Computed values

Q: What does optB88-vdW//rev-vdW-DF2 give for the reaction SiF4* → SiF3* + F* on Si-terminated IrSi(011) (axes b < a < c) (remark: not checked against measurements)?
A: The energy change of the surface reaction, each species adsorbed on its own is -1.25 eV.

Task: estimate the LAK on r2SCAN geometries result for an In atom (bonded to 6 O; 3.60 Å from the defect) at an O vacancy (charge +2; the missing O was bonded to 3 In; nearest metals In at 2.2 Å, In at 2.3 Å, In at 2.3 Å, In at 3.6 Å and In at 3.6 Å) in a-InGaO (In:Ga = 3:1) (remark: such values missed their lab check, which had only other elements; a learned potential made the glass).
Answer: ¹¹⁵In nuclear quadrupole coupling constant (C_Q) 182 MHz

Q: What does rev-vdW-DF2//r2SCAN+rVV10 give for the etch step (*Si)(*SiH)2SiH + NH3(g) → (*Si)(*SiH)SiH(NH2) + *SiH2 (NH3 breaking the Si-Si chain bond) on H-terminated Si(110) (one H per surface Si atom) (cell area 1.25 nm²) (remark: not checked against measurements)?
A: The energy of adsorption before reaction (negative = favourable) is -0.16 eV and the relative energy of the product (separated reactants = 0) is 0.63 eV.

Task: estimate the CCSD(T)//ωB97X-D3(BJ) result for the gas-phase ion-pair formation e⁻ + GaMe(O2CH) → Ga(O2CH)⁺ + CH3⁻ + e⁻ (remark: not checked against measurements).
Answer: reaction threshold energy from thermochemistry at 0 K 10.33 eV

Q: What does r2SCAN+rVV10 give for wurtzite Al0.67Sc0.33N with Si on 4.17% of the cation sites and C on 4.17% of the anion sites (relaxed lattice parameters and positions (zero stress), one Al30Sc16Si2C2N46 SQS, no configurational averaging)?
A: The crystal volume per cation-sublattice site is 22.98 Å^3, the lattice constant ratio (c/a) is 1.525 and the average internal parameter u is 0.3970.

Task: estimate the HSE06 on r2SCAN geometries result for an O atom (bonded to 1 In and 2 Zn at 1.80 to 2.12 Å) in low-density a-InGaZnO4 model with ρ = 4.75 g·cm⁻³ (undefected host, quenched structure no. 7) (remark: such values missed their lab check; a learned potential made the glass; the sign means little, as η is near 1).
Answer: ¹⁷O quadrupolar coupling constant C_Q 5.23 MHz

Task: estimate the HSE06 (partly with r2SCAN force constants) + T-matrix and Boltzmann transport result for the Ni interstitial (Ni_{i}) in wurtzite AlN (uncharged defects at 1E20/cm3, 300 K, relaxation-time approx.) (remark: the same calculation in r2SCAN missed its lab check).
Answer: 50% accumulation frequency of the lattice thermal conductivity 3.5 THz and phonon mean free path (MFP) at which cumulative κ reaches 50% of the total 210 nm

Q: What does DD-RSH-CAM give for the Si interstitial (Si_{i}) in sapphire (Al2O3) (remark: a lower state may be missing; a charge may not be stable; this method missed its lab check on levels)?
A: The no-phonon line energy for hole trapping by the defect in charge state +3 is 5.54 eV, the reorganization energy for hole capture by the q = +3 defect is 2.62 eV, the emission peak energy for radiative hole capture in charge state +3 is 2.91 eV and the photoluminescence linewidth at 300 K for recombination of a valence-band hole with the defect in charge state +3 is 1.07 eV.